At the r2SCAN+D4 level, Th2CeO6 (Immm) (+0.8% [001] uniaxial strain) (remark: doubtful) shows a direction-averaged hole mass mh (harmonic mean) of 1.291 mₑ.
According to DFT (LDA), alpha-sodium aluminate (remark: doubtful) has a direction-averaged hole mass mh (harmonic mean) of 2.204 mₑ.
At the DFT (PBE) level, TiSiC2 (P3m1) shows a direction-averaged hole mass mh (harmonic mean) of 1.519 mₑ.
At the DFT (PBE) level, κ-alumina (+1.2% biaxial strain parallel to (010)) (remark: doubtful) shows a direction-averaged hole mass mh (harmonic mean) of 2.882 mₑ.
According to DFT (PBEsol), ordered Ga0.625Al0.375N (Cm) (-0.75% [001] uniaxial strain) has a direction-averaged hole mass mh (harmonic mean) of 0.552 mₑ, a strain energy of 0.596 meV/atom and a σ (uniaxial, tension positive) of -2.225 GPa.
At the DFT (LDA) level, ordered BaHf0.25Zr0.75O3 (Im-3m) (remark: doubtful) shows a direction-averaged hole mass mh (harmonic mean) of 1.146 mₑ.
According to DFT (PBE), rubidium tin bromide (RbSnBr3) (Pm-3m) has a direction-averaged hole mass mh (harmonic mean) of 0.063 mₑ.
At the DFT (PBE) level, LiTa3O8 (Pmmn) shows a direction-averaged hole mass mh (harmonic mean) of 2.404 mₑ.
According to DFT (LDA), B2 cesium bromide (at 4 GPa) has a direction-averaged hole mass mh (harmonic mean) of 0.842 mₑ.
At the PBE+D3(BJ) level, NaCl-type silver chloride shows a direction-averaged hole mass mh (harmonic mean) of 0.692 mₑ.
At the DFT (PBE) level, cubic perovskite strontium zirconate (remark: doubtful) shows a direction-averaged hole mass mh (harmonic mean) of 1.295 mₑ.
According to DFT (PBEsol), cubic lead hafnate (remark: doubtful) has a direction-averaged hole mass mh (harmonic mean) of 0.462 mₑ.